Calculated properties

compound  space group  system  method  remark  density of states within about 0.2 eV of the Fermi level [states/eV per atom]
AuPtF4  C2/m  -  DFT (PBEsol)  doubtful  0.872
NiBa2P2  I4/mmm  at a pressure of 2 GPa  DFT (PBEsol)  doubtful: the average over energy may be far from the value at the Fermi level itself, and can even change the other way  0.911